Calculated properties

Calculations on a T-phase (P42/nmc) ZrO2 (101) film with 2 layers of metal ions and vacuum on both sides (Miller indices referred to a 3.6 × 3.6 × 5.2 Å cell, clean surface) with r2SCAN+rVV10 (remark: not checked against measurements; the k-mesh can miss a band edge) yield an electron affinity (from the bulk band edge, mean of both faces) of 3.02 eV.

Calculations on a substrate-free Hf0.5Zr0.5O2 film with a thickness of 12 cation layers, cut parallel to the (001) plane of the polar Pca21 crystal ((1×2) slab polarized along c, alternating planes of hafnium and zirconium, 1 O²⁻ per 53 Å² cell taken from the negative face and placed on the positive face) with r2SCAN+rVV10 (remark: not checked against measurements; the k-mesh can miss a band edge) yield an electron affinity (from the bulk band edge, polarization's positive face) of 2.99 eV and an electron affinity (from the bulk band edge, polarization's negative face) of 3.17 eV.

Calculations on a free-standing (111) film of 5 cation layers cut from monoclinic (P21/c) HfO2 (bare) with one-shot HSE06 on r2SCAN+rVV10 orbitals and geometries (remark: not checked against measurements; the k-mesh can miss a band edge) yield an electron affinity (from the bulk band edge, mean of both faces) of 2.34 eV.